1. free-standing monolayer 2H-WSe2 with V replacing W beside a missing Se atom: dielectric-dependent range-separated hybrid r2SCAN (remark: a charge is only barely stable) lowest-energy charge state for a mid-gap Fermi level -1 e, maximum stable defect charge q_max 1 e, q_min (stable charge states) -2 e
2. P adatom on free-standing monolayer 2H-MoS2: dielectric-dependent range-separated hybrid r2SCAN lowest-energy charge state for a mid-gap Fermi level 0.00 e, maximum stable defect charge q_max 1 e, q_min (stable charge states) -1 e